## Ta<sub>2</sub>NbVO<sub>10</sub> (space group No. 6)
HSEsol results
remark: doubtful: it includes the strain energy of another functional's geometry
energy of mixing from Ta3NbO10 and NbV3O10 in the Pm structure: 13.78 meV/atom

## ordered Ta<sub>0.5</sub>Nb<sub>0.5</sub>VO<sub>5</sub> (space group No. 6)
HSEsol results
remark: doubtful: it includes the strain energy of another functional's geometry
energy of mixing from Ta3NbO10 and NbV3O10 in the Pm structure: 17.20 meV/atom